Simulation summary

crystal, case, method, remark, 0 K thermochemical threshold energy [eV]
formation of the Co(CO)2(PH3)⁺/NO⁻ ion pair in electron collisions with free Co(CO)2(NO)(PH3) molecules, -, ωB97M-V//ωB97X-D3(BJ), not checked against measurements; far from the other functionals; spin-contaminated, 7.75
gas-phase dissociative ionization e⁻ + GeMe3(OMe) → GeMe3 + OCH3⁺ (rearranged) + 2 e⁻, -, B2GP-PLYP-D3(BJ)//ωB97X-D3(BJ), not checked against measurements, 11.23
the gas-phase ion-pair formation e⁻ + SCl2 → SCl⁺ + Cl⁻ + e⁻, -, B2GP-PLYP-D3(BJ)//ωB97X-D3(BJ), not checked against measurements, 8.47
gas-phase dissociative electron attachment e⁻ + SnHEt3 → SnEt3 + H⁻, -, PBE0-D3(BJ)//ωB97X-D3(BJ), not checked against measurements, 2.50
Ru(PF3)2 + H⁺ + 2e⁻ channel in the electron ionization of gas-phase RuH(PF3)2, -, B2GP-PLYP-D3(BJ)//ωB97X-D3(BJ), not checked against measurements; a ground state's spin is unsure, 16.39
electron-impact dissociative attachment of SiH2ClBr gas forming SiH2Cl and Br⁻, -, ωB97M-V//ωB97X-D3(BJ), not checked against measurements, 0.73
reaction AlH3(PH3)(g) + e⁻ → AlH3⁺(g) + PH3(g) + 2e⁻, -, CCSD(T)//ωB97X-D3(BJ), not checked against measurements, 11.01
reaction Pt(CO)4(g) + e⁻ → Pt(CO)3⁺(g) + CO(g) + 2e⁻, -, PBE0-D3(BJ)//ωB97X-D3(BJ), not checked against measurements, 9.31
the gas-phase ion-pair formation e⁻ + TeEtCl → TeCl⁻ + C2H5⁺ + e⁻, -, ωB97M-V//ωB97X-D3(BJ), not checked against measurements, 7.85
the gas-phase dissociative ionization e⁻ + PhCHO → Ph + HCO⁺ + 2 e⁻, parent molecule: benzaldehyde, r2SCAN-D4//ωB97X-D3(BJ), -, 12.43
gas-phase dissociative electron attachment e⁻ + MoO2(acac)2 → MoO(acac)2⁻ + O, acac: acetylacetonato, PBE0-D3(BJ)//ωB97X-D3(BJ), not checked against measurements; a ground state's spin is unsure, 4.39
dissociative electron attachment to gas-phase Sc(NH2)3 producing Sc(NH2)2⁻ and NH2, -, B2GP-PLYP-D3(BJ)//ωB97X-D3(BJ), not checked against measurements, 3.73
gas-phase dissociative ionization e⁻ + GaH2Ph → GaH2 + Ph⁺ + 2 e⁻, -, B2GP-PLYP-D3(BJ)//ωB97X-D3(BJ), not checked against measurements, 11.97
gas-phase ion-pair dissociation e⁻ + SiOFBr → SiFBr⁺ + O⁻ + e⁻, -, CCSD(T)//ωB97X-D3(BJ), not checked against measurements, 13.88
the gas-phase ion-pair formation e⁻ + Zn(OEt) → Zn⁺ + OEt⁻ + e⁻, -, ωB97M-V//ωB97X-D3(BJ), not checked against measurements, 8.95
the gas-phase dissociative ionization e⁻ + SiCl3Br → SiCl3 + Br⁺ + 2 e⁻, -, B2GP-PLYP-D3(BJ)//ωB97X-D3(BJ), not checked against measurements, 15.54
gas-phase dissociative electron attachment e⁻ + MeCpH → MeCp + H⁻, parent molecule: 1-methylcyclopentadiene, PBE0-D3(BJ)//ωB97X-D3(BJ), not checked against measurements, 2.67
gas-phase ion-pair formation e⁻ + Sn(iPr)(NMe2)3 → Sn(iPr)(NMe2)2⁺ + NMe2⁻ + e⁻, -, PBE0-D3(BJ)//ωB97X-D3(BJ), not checked against measurements, 7.89
the gas-phase dissociative electron attachment e⁻ + Ru(acac)2(CO)2 → Ru(acac)(CO)2⁻ + acac, acac: acetylacetonato, PBE0-D3(BJ)//ωB97X-D3(BJ), not checked against measurements, 1.21
gas-phase DEA reaction ScH2 + e⁻ → ScH⁻ + H, -, CCSD(T)//ωB97X-D3(BJ), not checked against measurements, 1.99
the gas-phase dissociative ionization e⁻ + SiHFCl → SiHCl⁺ + F + 2 e⁻, -, CCSD(T)//ωB97X-D3(BJ), not checked against measurements, 14.27
gas-phase dissociative electron attachment e⁻ + AlH2Et → AlH2⁻ + C2H5, -, CCSD(T)//ωB97X-D3(BJ), not checked against measurements, 2.14
the gas-phase dissociative electron attachment e⁻ + SiCl2(OMe2) → SiCl2⁻ + Me2O, -, B2GP-PLYP-D3(BJ)//ωB97X-D3(BJ), not checked against measurements, -0.48
"gas-phase electron–AuCl(PF3) collision process yielding the Au(PF3)⁺ fragment ion, a neutral Cl atom and 2 free electrons", -, r2SCAN-D4//ωB97X-D3(BJ), not checked against measurements, 11.94
gas-phase dissociative electron attachment e⁻ + VO(OMe)3 → V(OMe)3 + O⁻, -, r2SCAN-D4//ωB97X-D3(BJ), not checked against measurements, 5.32
"gas-phase electron–PbF4 collision process yielding the PbF3⁺ fragment ion, a neutral F atom and 2 free electrons", -, B2GP-PLYP-D3(BJ)//ωB97X-D3(BJ), not checked against measurements, 13.88
dissociative ionization of gaseous PbS by electron impact to form Pb⁺ + S + 2 e⁻, -, CCSD(T)//ωB97X-D3(BJ), not checked against measurements, 10.80
gas-phase dissociative ionization e⁻ + MgH(OMe) → MgH + OCH3⁺ (rearranged) + 2 e⁻, -, r2SCAN-D4//ωB97X-D3(BJ), not checked against measurements, 11.31
the gas-phase dissociative electron attachment e⁻ + IrOCl2 → IrCl2 + O⁻, -, B2GP-PLYP-D3(BJ)//ωB97X-D3(BJ), not checked against measurements, 3.21
gas-phase dissociative electron attachment e⁻ + LaCl2(NEtMe) → LaCl2 + NEtMe⁻, -, ωB97M-V//ωB97X-D3(BJ), not checked against measurements, 3.27
the gas-phase ion-pair formation e⁻ + GaCl(NH2) → Ga(NH2)⁺ + Cl⁻ + e⁻, -, r2SCAN-D4//ωB97X-D3(BJ), not checked against measurements, 7.60
dissociative electron attachment to gas-phase Pd(OH)2 producing Pd(OH)⁻ and OH, -, r2SCAN-D4//ωB97X-D3(BJ), not checked against measurements, 1.44